GdSc2 (P6/mmm); PBE; magnetization M 0.00 μ_B/atom
MgTe (P42/mnm); r²SCAN; computed energy gap 3.09 eV [experiment: MgTe (phase not stated): band gap = 3.49 eV]
NiFeO(AsO4) (Imma); r²SCAN; D_calc 4.75 g cm⁻³; decomposition energy ΔE_d (compound minus competing phases) 51 meV atom⁻¹; E_coh 4.68 eV per atom
Li11BiO8 (P-1); r²SCAN; mean atomic volume 9.4 Å³ per atom